Simulation summary

P42/nmc ZrO₂ with 6.25 cation% Ge layered plane by plane into adjacent cation planes normal to the polar phase's c-axis, unstrained Zr₃₀Ge₂O₆₄ supercell; r2SCAN+rVV10; density ρ: 6.071 g/cm^3; effective polar optical phonon frequency: 236 cm⁻¹
a-Ti₃₅Si₂₂N₄₃, spin polarization not included; RPBE on rescaled r2SCAN cells (remark: not checked against measurements; a learned potential made the glass); density (ρ): 3.87 g/cm^3
AlN (wurtzite), Zn content 25% and W content 8.33% of cation sites, cell and ions relaxed to zero stress, single Al₃₂Zn₁₂W₄N₄₈ SQS cell; r2SCAN+rVV10; density ρ: 4.779 g/cm^3
polar o-phase ZrO₂ (Pca2_1) doped with Sc on 6.25% of cation sites, with 1.56% of the O sites vacant for charge compensation and a further 3.12% vacant uncompensated, cell and ions relaxed to zero stress, single Zr₃₀Sc₂O₆₁ SQS cell; r2SCAN+rVV10; density ρ: 5.842 g/cm^3; effective polar optical phonon frequency: 305 cm⁻¹
ZrO₂ with the monoclinic P21/c structure and dual cation substitution by Ba (3.12%) and Ta (6.25%), cell and ions relaxed to zero stress, single Zr₂₉Ta₂BaO₆₄ SQS cell; r2SCAN+rVV10; density ρ: 6.145 g/cm^3; effective polar optical phonon frequency: 335 cm⁻¹
rhodium aluminide (RhAl) (space group Pm3̄m), random vacancies on the Rh sublattice, 12% of Rh sites, equivalent to 6.1 per 100 total lattice sites; PBEsol; density ρ: 7.53 g/cm^3; relative volume difference from the pristine crystal with the same number of sites (uncertain by 0.5 percentage points or more): -1.4 %
nickel monosilicide (NiSi) (space group Pnma), random substitution of nickel by silicon, 12% of Ni sites, equivalent to 6.2 per 100 total lattice sites; PBEsol (remark: a cell changed shape, which a film might not allow); density ρ: 5.58 g/cm^3; relative volume difference from the pristine crystal with the same number of sites (uncertain by 0.5 percentage points or more): 4.2 %
magnesium-doped tetragonal Hf₀.₅Zr₀.₅O₂ (space group P42/nmc) with Mg on 3.12% of its cation sites and compensating vacancies on 1.56% of its O sites, in-plane lattice fixed to the polar phase's (111) plane at -1% biaxial strain, most stable orientation of this phase, one Zr₁₆Hf₁₅MgO₆₃ special quasirandom structure; r2SCAN+rVV10 (remark: the tetragonal cell is distorted, and is tetragonal only on average); density ρ: 8.062 g/cm^3; effective polar optical phonon frequency: 235 cm⁻¹
Sc/Ta co-substituted Pca2₁ Hf₀.₅Zr₀.₅O₂ (Sc on 3.12% of cation sites, Ta on 3.12% of cation sites), cell and ions relaxed to zero stress, single Hf₁₅Zr₁₅ScTaO₆₄ SQS cell; r2SCAN+rVV10; density ρ: 8.232 g/cm^3; effective polar optical phonon frequency: 309 cm⁻¹
La-doped monoclinic Hf₀.₅Zr₀.₅O₂ (P21/c) with La on 6.25% of cation sites and charge-compensating vacancies on 1.56% of O sites, in-plane lattice fixed to the polar phase's (111) plane at 0% biaxial strain, most stable orientation of this phase, one Hf₁₅Zr₁₅La₂O₆₃ special quasirandom structure; r2SCAN+rVV10 (remark: the monoclinic phase is strongly distorted); density ρ: 8.304 g/cm^3; effective polar optical phonon frequency: 326 cm⁻¹
polar orthorhombic (Pca21) HfO2 with Ti on 6.25% of the cation sites, (001) film at -1% biaxial strain, one quasi-random Hf30Ti2O64 cell; r2SCAN+rVV10; density ρ: 10.380 g/cm^3; effective polar optical phonon frequency: 314 cm⁻¹
solid Cu(C7H10F6NO)2 (C7H10F6NO has SMILES CNC(C)CC([O-])(C(F)(F)F)C(F)(F)F), molecular crystal, SG P2/c, 2 f.u./primitive cell; rev-vdW-DF2; density ρ: 1.782 g/cm^3; lattice parameter along the unique axis: 6.936 Å; lowest optic mode frequency at the Brillouin-zone centre: 15 cm⁻¹